Q: What does DD-PBE0 on HSE06 geometries give for a Mg-on-Ga substitution paired with a Mn-on-Ga substitution (Mg<sub>Ga</sub>–Mn<sub>Ga</sub>) in wurtzite GaN in #186 (charge -1, spin 2, about Cs symmetry, nucleus: Ga with 4 N at 1.92 to 1.96 Å, 3.18 Å from the atom with the most spin, mean of 2 alike) (remark: the isotropic part lacks core polarization)?
A: The gallium-69 contact hyperfine constant is 26.6 MHz and the ⁶⁹Ga anisotropic hyperfine parameter b (A∥ = a + 2b) is 1.64 MHz.